Calculated properties

crystal & case & method & remark & result \\
\hline
Si adsorbed on Ta(110) & 1.6 Si atoms/nm², most stable site & BEEF-vdW on rescaled rev-vdW-DF2 geometries & the same calculation in rev-vdW-DF2 missed its lab check on pure metals & adsorption energy (Si taken from solid Si, negative if exothermic) -0.64 eV \\
chlorine-passivated Si(100)-2×1 surface with a single Cl on every dimer atom & F atom (in CF2; bonded to C; one of 2 alike) of reacted CF2 (inserted into a surface Si-Si bond), coverage 0.85 per nm² & r2SCAN ΔSCF on r2SCAN+rVV10 geometries & other products may be lower & F 1s XPS binding energy referred to the vacuum level of the surface before adsorption and calibrated to a single measured peak 691.44 eV \\
reaction SiF(g) + e⁻ → Si⁺(g) + F⁻(g) + e⁻ & - & B2GP-PLYP-D3(BJ)//ωB97X-D3(BJ) & not checked against measurements & reaction threshold energy from thermochemistry at 0 K 10.68 eV \\
β-ZrF4(-111) & ligand transfer F* + SiCl4 → Cl* + SiFCl3, which hands Cl to a top Zr atom (originally bonded to 6 F), 1.80 nm² cell & transition-state theory on rev-vdW-DF2//r2SCAN+rVV10 & r2SCAN+rVV10 missed its lab check on barriers & log10 of the rate in s⁻¹ at which a free site reacts over the barrier with the gas at 1 Torr, 150 °C -7.4; log10 of the rate in s⁻¹ at which a free site reacts over the barrier with the gas at 1 Torr, 250 °C -5.9; log10 of the rate in s⁻¹ at which a free site reacts over the barrier with the gas at 1 Torr, 350 °C -4.9; log10(k/s⁻¹) from the adsorbed state at 150 °C -0.4; log10(k/s⁻¹) from the adsorbed state at 250 °C 1.8; log10(k/s⁻¹) from the adsorbed state at 350 °C 3.3 \\
gas-phase reaction Ge(NMe2)4 + H2O → Ge(NMe2)3(OH) + HNMe2 & - & ωB97M-V//PBE0-D3(BJ) & not checked against measurements & enthalpy change of the reaction at 298 K -20.4 kJ mol⁻¹; Δ$_{r}$G (298 K, 1 bar) -35 kJ mol⁻¹; Δ$_{r}$G (500 K, 1 bar) -46 kJ mol⁻¹; Δ$_{r}$G (700 K, 1 bar) -56 kJ mol⁻¹ \\
bare (110) face of NiAl & surface Ni atom (bonded to 6 Al and 4 Ni, and to Cl of the adsorbate; 0.1 Å below the adsorbate-free surface's top heavy atom) beside reacted SiMe2Cl2 (split into C2H6ClSi (on Al and Ni) and Cl (on Al and Ni)), coverage 1.08 per nm² & RPBE ΔSCF on r2SCAN+rVV10 geometries & its lab check passed, but had no case like this; other products may be lower & binding energy E$_{b}$ of the nickel 2p3/2 level with respect to the Fermi energy after calibration to one experimental line 852.50 eV; Ni 2p3/2 chemical shift referenced to the substrate's own Ni 2p3/2 line -0.38 eV \\
reaction [Ru(H$_{2}$O)$_{6}$]³⁺ + C$_{3}$H$_{3}$NS ⇌ [Ru(C$_{3}$H$_{3}$NS)(H$_{2}$O)$_{5}$]³⁺ + H$_{2}$O in aqueous solution & ligand, in any protonation state: thiazole & r2SCAN-D4/SMD//B3LYP-D4 with 12 explicit outer waters & the same calculation in ωB97M-V/SMD missed its lab check; the method's mean absolute error on like measurements is 1.9 log units & decadic logarithm of the complexation constant at 25 °C 7.3 \\
gas-phase reaction La(iPrCp)3 + NH3 → La(iPrCp)2(NH2) + iPrCpH & - & r2SCAN-D4//PBE0-D3(BJ) & not checked against measurements; the saddle lies below the separated products; the barrier from the reactants' complex may be much higher & enthalpy of activation, ΔH‡, at T = 298 K for a single step, with separated reactants as the zero of enthalpy 73.1 kJ mol⁻¹ \\
bare Cu2O(111) & ordered monolayer of the carboxylic acid C12H22O2 (R-COOH → RCOO* + H*, R = undec-10-enyl, H* on a surface anion), 3.23 molecules per nm², 1 per cell & r2SCAN+rVV10 on rev-vdW-DF2 geometries & not checked against measurements; a non-stoichiometric surface may be more stable; protons moved, so the layer isn't quite the equation's product; includes a rearrangement of the surface & grafting energy per molecule from the vapour onto the ungrafted surface (favourable when negative) -2.38 eV \\
MeSH adsorbed on Ru(0001), with a quarter layer of O in hcp hollows (2×2) & coverage 0.99 per nm², intact & vdW-DF2 & not checked against measurements & adsorption energy, negative when adsorption is favourable -1.08 eV \\
amorphous indium gallium oxide (In:Ga = 1:2 in atomic ratio) with interstitial hydrogen & 180-atom sample no. 7 & HSE06 (relaxed in HSE06) + transition-state theory with r2SCAN prefactors & a learned potential made the glass; the activation energy is too high, to judge by measurements & Arrhenius activation energy of the defect diffusivity (q = +1, 100–400 °C) 1.27 eV; log10 of the diffusion pre-exponential factor D$_{0}$ in cm²/s, charge state +1, 100 to 400 °C -1.9 \\
bare W(110) & reaction Ta(NtBu)(NMe2)3 → C10H26N4Ta* + H* (by C-H scission; Ta(NtBu)(NMe2)3 = (tert-butylimido)tris(dimethylamido)tantalum) at a full inhibitor layer of aniline (bound by aniline → C6H6N* + ½ H2; 2.0 per nm²), 1.48 nm² cell, gas at 10 Pa & transition-state theory on rev-vdW-DF2//r2SCAN+rVV10 & not checked against measurements; assumes that the H is carried off; with estimated vibrations & lg(r$_{net}$ / s⁻¹) per site, competing pathways excluded, T = 150 °C -0.4; lg(r$_{net}$ / s⁻¹) per site, competing pathways excluded, T = 250 °C -1.6; lg(r$_{net}$ / s⁻¹) per site, competing pathways excluded, T = 350 °C -2.4 \\